compound, space group, system, theory, remark, surface energy [J m-2]
NbWAl6, C2/m, "(010) surface, 7.7 Å film", PBEsol, -, 1.98
tetragonal Pt₂Ag₃(101) surface, I4/mmm, 11.0-Å-thick slab, HSE12, doubtful: it includes the strain energy of another functional's geometry, 1.14
monoclinic Sc₂CrC₂(001) surface, C2/m, 11.0-Å-thick slab, PBEsol, -, 2.23
rhombohedral Rh₂ZnSn₄(10-11) surface, R-3m, 11.1-Å-thick slab, HSE12s, doubtful: it includes the strain energy of another functional's geometry, 0.89
monoclinic CoAu₅In₄(010) surface, Cm, 6.6-Å-thick slab, PET-OMat-S (machine-learned potential), -, 0.70
BaMg2AuAg, I4mm, "(100) surface, 8.9 Å film", HSEsol, doubtful: it includes the strain energy of another functional's geometry, 0.74
rhombohedral Ti₃Mo₃Al₂(10-10) surface, R32, 10.2-Å-thick slab, PBEsol, -, 2.39
monoclinic La₃Au₄Sn₂(010) surface, C2/m, 9.4-Å-thick slab, PET-OMat-S (machine-learned potential), -, 0.88
trigonal Hf₂ZrC₂N(11-20) surface, P-3m1, 9.8-Å-thick slab, WC, doubtful: it includes the strain energy of another functional's geometry, 3.63
tetragonal UIr₂Si₂(100) surface, P4/nmm, 6.1-Å-thick slab, MACE-MPA-0 (machine-learned potential), not the ground state, 1.80
BaSbO2Cl, Cmcm, "(100) surface, 11.6 Å film", LDA, doubtful: it includes the strain energy of another functional's geometry, 0.90
Cu2GeSe3, Cmc21, "(100) surface, 11.7 Å film", r²SCAN, -, 0.25
orthorhombic Ra₂AuO₃(100) surface, Immm, 7.7-Å-thick slab, PET-MAD-S 1.6 (machine-learned potential), -, 0.78
orthorhombic SrCrMn₂F₈(100) surface, Cmmm, 10.5-Å-thick slab, AM05, not the ground state; doubtful: it includes the strain energy of another functional's geometry, 0.39
SrSnS2, Pmn21, "(010) surface, 11.8 Å film", WC, -, 0.44
rhombohedral CsICl₆(11-20) surface, R-3m, 5.0-Å-thick slab, PET-OMat-S (machine-learned potential), -, 0.02